Computed values

GaGeMn (space group No. 129), (001) in-plane biaxial strain of -1% by SOGGA => calculated electronic band gap 0.00 eV
ordered Sn$_{0.5}$Si$_{0.5}$P (space group No. 122) by DFT (PBEsol) (remark: doubtful: the cell is unstable against strain in DFT) => c$_{11}$ 111.9 GPa, c$_{12}$ 72.24 GPa, c$_{13}$ 40.70 GPa, c$_{33}$ 49.33 GPa, c$_{44}$ 23.71 GPa
CrNi2In (space group Pm-3m) by MACE-MPA-0 (machine-learned potential) => V/N 14.1 Å³/atom
Ta3W2 (space group C2/m) by r2SCAN meta-GGA => V/N 17.0 Å³/atom
double perovskite Ba$_2$GdO$_6$Sb by HSE06 hybrid DFT => highest spin moment of any atom 6.831 μB
Br$_2$CsH (space group No. 140) by DFT (PBEsol) (remark: doubtful) => hole effective mass m$_h$* harmonically averaged over directions 1.100 m0
Cu$_3$La$_2$O$_6$Y (space group No. 12), (001) in-plane biaxial strain of +3% by DFT (PBEsol) => distance from oxygen to the furthest atom in its first coordination sphere 1.807 Å, (001) out-of-plane strain -3.910 %
vacancy-ordered double perovskite Rb2PtCl6 (space group Fm-3m), +1% biaxial strain in the (001) plane by DD-RSH-CAM => calculated lowest direct band-gap energy E$_{dir}$ 4.984 eV
C$_2$PbTa$_4$Zn (space group No. 187) by r2SCAN meta-GGA => V/N 15.3 Å³/atom
AlMg$_2$Y (space group No. 225) by DFT (PBEsol) => c$_{44}$ 39.47 GPa, VRH Poisson's ratio 0.312, isotropic aggregate V$_P$ 5.021 km s⁻¹, aggregate shear-wave velocity V$_S$ 2.625 km s⁻¹, Debye temperature from elastic constants 314.2 K
Co$_3$Pu$_4$Y (space group No. 140) by AM05 (remark: doubtful: it includes the strain energy of another functional's geometry) => ΔE$_f$ -0.06 eV per atom
Al$_8$AsN$_2$P$_3$Sb$_2$ (space group No. 5) by DFT (PBEsol) (remark: doubtful) => electron band mass 0.29 m0
CdPbSe$_6$Sn$_4$ (space group No. 12) by HSE06 hybrid DFT => calculated electronic band gap 0.47 eV
ordered Hg$_{0.5}$Cd$_{0.5}$Se$_{0.5}$Te$_{0.5}$ (space group No. 115) by M06-SX => calculated lowest direct band-gap energy E$_{dir}$ 0.658 eV
Al$_7$Fe$_2$NiRu$_4$ (space group No. 12) by DFT (PBEsol) => DOS near E$_F$ (about ±0.4 eV) 0.584 states/eV per atom, DOS spin polarization near E$_F$ -51.98 %, Voigt–Reuss–Hill shear modulus 104.0 GPa, VRH Young's modulus 264.5 GPa, highest spin moment of any atom 1.380 μB, VRH Poisson's ratio 0.272
Hf2SnSe4Te2 (space group C2/m) by DFT-LDA => DOS near E$_F$ (about ±0.2 eV) 0.278 states/eV per atom
O$_9$Pb$_3$SrTa$_2$ (space group No. 164) by evGW@r2SCAN => calculated electronic band gap 3.57 eV
In$_2$S$_4$Sc (space group No. 74) by MACE-MPA-0 (machine-learned potential) => lowest ω$_{opt}$(Γ) (< 0 if imaginary) 37.67 cm^-1
CH$_3$GeNO (space group No. 62) by r2SCANh+SOC => calculated electronic band gap 6.32 eV
La$_2$MgO$_5$Sr (space group No. 71) by PBEsol+D3 => calculated electronic band gap 2.78 eV
HfNb$_3$Pt$_4$Si$_4$ (space group No. 6) by DFT (PBEsol) => DOS near E$_F$ (about ±0.4 eV) 0.521 states/eV per atom
MgCd3Zn6S10 (space group Pm) by r2SCAN meta-GGA => electron band mass 0.19 m0
GaMn$_2$O$_6$V (space group No. 146) by CHGNet 0.3.0 (machine-learned potential) => lowest ω$_{opt}$(Γ) (< 0 if imaginary) 120.7 cm^-1
Co$_6$Hf$_2$Sc$_3$Ta (space group No. 65), keeping the Sc$_3$Hf$_2$TaIr$_6$ lattice by r2SCAN meta-GGA => average nearest-neighbor distance ⟨d$_{NN}$⟩ 2.730 Å, mean Co-site bond distance (CN = 12) 2.903 Å